Task: estimate the DFT-PBEsol result for W→Ni substitution (W in place of Ni) at the Σ3 (112)[1-10] symmetric tilt GB in CsCl-structure NiAl (one solute per 0.80 nm² of boundary area) (remark: not checked against measurements).
Answer: segregation energy from a substitutional site in bulk NiAl (negative if bound) (most stable site) -0.59 eV